DFT results

compound	symmetry	case	functional	remark	energy relative to the Pmm2 order [meV/atom]
ordered Zn0.75Hg0.25Se	Fmm2	Aem2 ordering	PBE0	doubtful: it includes the strain energy of another functional's geometry	-3.017